DFT (PBEsol) gives monoclinic SnPb$_3$O$_8$ [Pm, monoclinic] a bulk modulus of 108 GPa.